DFT results

stishovite (SiO2) in P4_2/mnm, under an applied pressure of 4 GPa by PET-OMat-S (machine-learned potential) => enthalpy relative to the P41212 structure 46.27 meV/atom